DFT results

* sapphire (Al2O3), Ca_Al-C_Al pair, global-minimum configuration found for each charge state: hybrid DFT (HSE06) (remark: not checked against measurements) lowest eigenvalue of the elastic dipole tensor in charge state -2, with the Fermi level at the VBM (positive for lattice expansion) 9.1 eV, median eigenvalue of Pij for q = -2 and EF = Ev (positive = lattice expansion) 29.1 eV, P_max(q = -2, EF = E_VBM), largest eigenvalue of the elastic dipole tensor (positive = expansion) 46.5 eV
* O-site C complexed with added H near the boundary between amorphous Al2O3 and the (001) face of bixbyite In2O3, at a depth of 0.4 Å in amorphous Al2O3 from interface 1: hybrid DFT (HSE06) (remark: one site in one model; includes a wider rearrangement of the stack; the defect moves or rebonds away from this site; not checked against measurements) energy gain on capture of a free H atom (positive if bound) without change of the charge state +4 1.63 eV
* CH2NH adsorbed on Al/Cu-terminated η2-CuAl(001) (axes b < c < a): detailed balance with unit sticking on RPBE//rev-vdW-DF2 (remark: the same calculation in rev-vdW-DF2 missed its lab check on binding energies) log10(k_des/s⁻¹) at 200 °C 2.6, log10(k_des/s⁻¹) at 300 °C 5.3, log10(k_des/s⁻¹) at 400 °C 7.1
* upward diffusion of subsurface chlorine at the Si/Ti-terminated (0001) facet of Ti5Si3, initial state: most stable subsurface site down to 2.15 Å, final state: most stable surface site, 2.1 Cl atoms nm⁻²: BEEF-vdW + harmonic transition-state theory on rescaled rev-vdW-DF2 geometries and vibrations (remark: not checked against measurements; run without spin, though it may be magnetic) log₁₀[k(200 °C)/s⁻¹] -5.0, log₁₀[k(300 °C)/s⁻¹] -1.9, log₁₀[k(400 °C)/s⁻¹] 0.3
* formation of solid ZrAl2 via 6 Al(CH3)3(g) + ZrI4(g) → ZrAl2(s) + 4 Al(CH3)2I(g) + 10 CH3(g): RPBE//rev-vdW-DF2 (remark: this method missed its lab check, putting depositions too far uphill) reaction energy (electronic) 15.94 eV, Gibbs free energy of reaction at 200 °C and 1 bar partial pressure of each gas 10.64 eV, Gibbs free energy of reaction at 300 °C and 1 bar partial pressure of each gas 9.70 eV, Gibbs free energy of reaction at 400 °C and 1 bar partial pressure of each gas 8.78 eV
* amorphous Si2N2O surface with 1.7 NH2/nm², 3.4 OH/nm² and 3.4 NH/nm², etch step (*N)(*O)2SiF + HF(g) + NH3(g) → (*N)(*O)SiF2 + *OH + NH3(g) (HF breaking the Si-O back bond, with NH3 as the proton's relay), Si with F at 1.59 Å, O at 1.62 and 1.62 Å and N at 1.70 Å in the initial state, 1.62 Å bond ruptured, 1.18 nm² per cell: HSE06-D3(BJ)//r2SCAN+rVV10 (remark: r2SCAN+rVV10 missed its lab check on barriers; a higher saddle may lie on the way; a proton is already shared or passed in the adsorbed state; its edge-sharing tetrahedra may be unusually reactive; one patch of a glass that a learned potential made; one site of one small amorphous model; the saddle covers only a later part of the step; the surface is metastable, as it has a lower form) energy barrier from the adsorbed reactants to the transition state 0.77 eV, overall reaction barrier, taken as the greatest climb from any state to a later one on the energy profile including desorption 1.30 eV
* bare Al(111), Cl atom (bonded to Al of the surface) of the adsorbed product of the step AlCl3 → AlCl2* + Cl*, coverage 0.91 per nm²: r2SCAN ΔSCF on r2SCAN+rVV10 geometries (remark: not checked against measurements; the product may have lower forms) ΔBE(Cl 2p3/2) vs. Cl bonded to Al in AlCl3(g) (adsorbate-free surface work function Φ added) -4.31 eV, Cl 2p3/2 BE shift, initial-state part (adsorbate-free surface WF added, reference: Cl bonded to Al in gas-phase AlCl3) -1.56 eV, electronic relaxation part of the work-function-corrected chlorine 2p3/2 XPS shift vs. Cl attached to Al in AlCl3 vapour (Φ of the adsorbate-free surface added) -2.75 eV
* transition state of the gas-phase reaction Mo(MeCp)(CO)(NO) + Si(CH3)(OSiH3)3 → Mo(Si(OSiH3)3)(MeCp)(CH3)(CO)(NO), singlet path; second reactant: a molecular model of a methyl; surface modeled: a low-k organosilicate: ωB97X-D3(BJ) bond-breaking Si···C distance 1.94 Å, Mayer bond order of the breaking Si–C bond 0.87, d(Mo–Si) of the forming bond 2.79 Å, Mayer bond order of the incipient Mo···Si bond 0.30, d(Mo–C) of the forming bond 2.46 Å, Mayer bond order of the incipient Mo···C bond 0.37
* (2×2)-O_fcc/Ir(111) at θ_O = 0.25, C atom (bonded to 3 H and C; one of 3 alike) of intact adsorbed tBuOH, θ = 0.98 nm⁻²: PBEsol ΔSCF on r2SCAN+rVV10 geometries (remark: not checked against measurements; the hole is probably overscreened in this small cell) core-level C 1s binding-energy shift (relative to C bonded to 3 H and C in gaseous tBuOH, after adding the adsorbate-free surface's work function) -0.38 eV
* rhombohedral LaAlO3 (space group R-3c), interstitial Br, in the lowest form on its migration path: DFT (PBEsol) (remark: rough, as the host's stress is far from linear; a rival form or path lies close; not checked against measurements) defect relaxation volume in charge state -1 at EF = E_VBM 32.6 Å^3, relaxation volume in charge state -1 with the Fermi level at the conduction band minimum 33.8 Å^3
* α-cristobalite SiO2(101) with 4.9 Q³ silanols/nm², C atom (in a molecule with no bond to the surface; bonded to 3 H and N; one of 4 alike) of intact adsorbed Zr(NEtMe)4, θ = 0.61 nm⁻²: HSE06 ΔSCF on r2SCAN+rVV10 geometries (remark: not checked against measurements; at best metastable, as a reacted form is lower) C 1s chemical shift relative to C bonded to 3 H and N in gaseous tetrakis(ethylmethylamido)zirconium, averaged over 4 such atoms 0.08 eV
* C substituting for O, with H added, near the a-Al2O3/a-In3GaZn2O8 interface, at a depth of 0.3 Å in amorphous Al2O3 from interface 1: HISS (remark: one site in one model; a metastable level in HSE06; includes a wider rearrangement of the stack; its depth differs with its charge; the same calculation in HSE06 missed its lab check) thermodynamic transition level ε(+4/+3) relative to the valence band maximum of amorphous In3GaZn2O8 2.04 eV
* amorphous In-Ga-O with In:Ga = 1:2, O atom (bonded to 2 In and 2 Ga; 3.06 Å from the defect) at an O vacancy (charge +2; the missing O was bonded to 2 Ga; nearest metals Ga at 2.2 Å, Ga at 2.7 Å, Ga at 2.9 Å, In at 3.4 Å and In at 3.5 Å): HSE06 on r2SCAN geometries (remark: such values missed their lab check; a learned potential made the glass) ¹⁷O NMR quadrupolar coupling parameter C_Q 2.90 MHz
* otherwise H-passivated Si(001)-(2 × 1) surface, reaction Ge2H5* + H* → GeH2* + GeH4(g) (elimination from an adsorbed fragment; the group's GeH3 leaves with the other site's H, and its Ge atom bonds to that site) at the two atoms of one dimer (Si-Ge2H5 and Si-H), periodic cell with a 2.36 nm² cross section: r2SCAN+rVV10 (remark: not checked against measurements; a higher saddle may lie on the way; the saddle covers only part of the step) Ea 2.60 eV
* hydroxylated monoclinic HfO2(001) slab carrying 7.6 bridging OH groups per square nanometer, band of the O-H stretch of hydrogen-bonded OH bonded to two Hf (the lower in wavenumber of 2 such; one mode per cell) at the reacting site after the step O-H* + MoO2Cl2 → O-MoO2Cl* + HCl, lateral cell size 1.1 nm²: r2SCAN+rVV10 (remark: not checked against measurements; the product may have lower forms) infrared intensity per cell for polarization perpendicular to the surface 2.7 km/mol
* Al-site Ga near the a-Al2O3/a-InGa3Zn2O8 interface, 0.8 Å deep in the a-Al2O3 layer measured from interface 1, bonded to 6 O: hybrid DFT (HSE06) (remark: one site in one model) total spin magnetisation in charge state 0 0.00 μ_B, closest-neighbor bond length of the Ga atom, to O, charge state 0 1.903 Å, intrinsic atomic orbital charge, Ga atom, q = 0 1.15 e
* initially bare Co(0001), after adsorbing 14.3 Cl per nm², reaction HCl(g) → Cl(surface) + 1/2 H2(g), 0.63 nm² cell: r2SCAN+rVV10 (remark: this method missed its lab check; a rebuilt layer, which a real surface needn't reach) average ΔE of reaction over the coverage range from zero to the present coverage -0.92 eV
* amorphous ZrO2 between Pt(111) electrodes, O atom (bonded to 1 Pt at 2.05 Å and 2 Zr at 2.07 to 2.14 Å; 2.1 Å into the amorphous ZrO2 from the electrode's outer plane) in a stack: DFT (r2SCAN) (remark: one small model of the interface) ground-state atoms-in-molecules (AIM) charge on O -1.16 e, change in the atom's electron count on creating its core hole, for bands within about 1 eV of the Fermi level -0.03
* h-BN (space group P63/mmc), V_B-N_B pair, at the measured lattice, charge 0, spin 1/2, about Cs symmetry, nucleus: N with 3 B at 1.44 to 1.49 Å, 2.46 Å from the atom with the most spin: DD-PBE0 on HSE06 geometries (remark: the sign means little, as η is near 1) ¹⁴N NQCC 0.24 MHz
* amorphous Ga-Zn-O with Ga:Zn = 5:1, O atom (bonded to 3 Ga; 3.20 Å from the defect) at an O vacancy holding one H (charge -1; as H on metal; the missing O was bonded to 2 Ga and 2 Zn; nearest metals Zn at 1.6 Å, Ga at 1.8 Å, Ga at 2.1 Å, Zn at 2.2 Å and Ga at 3.2 Å): DFT (r2SCAN) (remark: such values missed their lab check; a learned potential made the glass; metals trap two of the electrons) ¹⁷O NMR quadrupolar coupling parameter C_Q 5.66 MHz, quadrupolar asymmetry parameter ηQ 0.12
* the aqueous reaction CH3C(O)OOH + GeF(OH)2(GeH3) → CH3COOH + GeF(OH)2(OGeH3), undissociated molecules at 1 mol/L in pure water, no explicit solvent: LC-ωPBE-D3(BJ)/SMD//B3LYP-D4 (remark: checked against only a few measurements) Gibbs free energy of reaction at 25 °C -358.3 kJ/mol
* Sb-doped MgZnO2 (Pmc2₁), 12.5% Sb_Zn, 2.6×10²¹ cm⁻³, ordered-alloy crystal, periodically repeated neutral dopant, fixed undoped r2SCAN cell, mirror-only (m) site, no spin–orbit coupling: TASK on r2SCAN geometries (remark: not checked against measurements; the host is distorted throughout the cell; another form is close in energy, and other methods may prefer it; the conduction band edge is ill-defined) energy shift of the lowest minority-spin split CBM level relative to the undoped host -2.790 eV, spectral weight (SW) of the lowest-energy minority-spin level arising from CBM splitting 32 %, doping-induced shift of the second-lowest level of the split conduction band edge (minority spin) 0.800 eV, spectral weight of the second-lowest minority-spin level derived from the conduction-band edge 64 %
* HfN (space group Fm-3m), P trapped at a vacancy of N, P next to 6 Hf: DFT (r2SCAN) Bader charge on P -1.84 e, V_Bader(P) 17.8 Å^3
* amorphous In-Ga-Zn oxide (In:Ga:Zn = 4:1:1), O atom (of those within 4 Å) whose 1s level changes most at interstitial H (charge -1): LAK on r2SCAN geometries (remark: such values missed their lab check; a learned potential made the glass; some sites aren't minima in HSE06; some sites include a lasting rearrangement of the glass; most sites probably have a lower form) absolute value of C_Q(¹⁷O), averaged over 28 sites 3.47 MHz, lowest absolute value of C_Q(¹⁷O) across 28 sites 1.51 MHz, highest absolute value of C_Q(¹⁷O) across 28 sites 6.11 MHz, variability (1 SD) in the magnitude of the ¹⁷O QCC (C_Q) across 28 sites 1.47 MHz, ¹⁷O C_Q magnitude (mean of the 3 sites with 2 In and 1 Ga neighbors) 4.60 MHz, mean magnitude of the nuclear quadrupole coupling constant C_Q of ¹⁷O over the 3 sites bonded to 2 In, 1 Ga and 1 Zn 2.46 MHz
* CHCCHCHCHC/RuAl(110) with mixed Al/Ru termination: rev-vdW-DF2 closest C(ads)–Ru(surf) contact 1.95 Å, closest C(ads)–Al(surf) contact 2.10 Å, longest carbon-carbon bond length in the adsorbate 1.44 Å
* transition state in the aqueous cleavage of the B-O bond of [BF3-OSiH3]⁻ (a cluster model of borosilicate glass) by water (helped by H3PO4), 3 further explicit waters, etchant at 1 mol/L, direct path with no adduct; at this point: B-O forms, B-O breaks and H transfer: B3LYP-D4/C-PCM length of the B–O bond to the leaving group 2.498 Å, magnitude of the unstable-mode frequency 141 cm^-1, incipient B–O bond length 2.438 Å, bond angle between the attacking and departing groups 169 °
* amorphous In-Ga-O with In:Ga = 2:1, In atom (bonded to 5 O at 2.04 to 2.19 Å), defect-free, melt-quenched sample 6: r2SCAN with semicore states (remark: such values missed their lab check, which had only other elements; a learned potential made the glass) ¹¹⁵In quadrupolar coupling constant C_Q -245 MHz
* Ge(110):H (1 H per top Ge), etch step (*Ge)(*GeH)2GeF + HF(g) → (*GeH)2GeF2 + *GeH (HF breaking the Ge-Ge back bond), periodic slab with a lateral area of 1.36 nm²: r2SCAN+rVV10 (remark: this method missed its lab check on barriers) energy barrier from the adsorbed reactants to the transition state 1.77 eV, TS energy relative to isolated reactants 1.33 eV, reverse activation energy 1.39 eV
* amorphous In-Ga-Zn oxide (In:Ga:Zn = 3:1:1), O atom (bonded to 3 In and 1 Ga; 3.95 Å from the defect) at an O vacancy holding two H (charge 0; as two H on metals; the missing O was bonded to 2 In and 1 Ga; nearest metals In at 1.8 Å, Ga at 2.0 Å, In at 2.9 Å, Zn at 3.1 Å and In at 3.3 Å): DFT (r2SCAN) (remark: such values missed their lab check; a learned potential made the glass; includes a lasting rearrangement of the glass) ¹⁷O NMR quadrupolar coupling parameter C_Q -2.31 MHz, quadrupolar asymmetry parameter ηQ 0.45
* cubic ZnS, Na_Zn defect: hybrid DFT (HSE06) (remark: not checked against measurements) upper limit of the stable charge-state range 0.00 e, lowest stable defect charge state -1 e
* 4H-SiC (space group P63mc), Cl on C's site next to interstitial H, on the quasi-cubic site of C, net spin 1 μB at charge +1 and 0 μB at charge 0, in a metastable form at charge 0: hybrid DFT (HSE06) (remark: depends on the cell's size) (0/+) charge transition level above the VBM 2.69 eV, (0/+) charge transition level below the CBM 0.45 eV
* CuAu-type InGaAs2, In_As defect, In and Ga in alternate (001) planes (the real alloy is mostly random), charge +2, atom: Ga with 3 As at 2.43 to 2.49 Å and 1 In at 2.57 Å, 2.6 Å from the defect: PBEsol ΔSCF on r2SCAN geometries (remark: such values missed their lab check, which had only other elements; the ground state's spin is unsure; one k-point can split like atoms by about 0.3 eV; less sure, as charge may have moved towards the hole) Ga 2p core-level shift relative to the perfect crystal -0.05 eV